Calculated properties

Q: What does vdW-DF2 give for W(NtBu)2(NMe2)2 adsorbed on bare Ta(110) (adsorbed without dissociation, 0.81/nm²) (remark: at best metastable, as a reacted form is lower in r2SCAN+rVV10)?
A: The shortest W_ads–Ta_surf bond distance is 2.78 angstrom.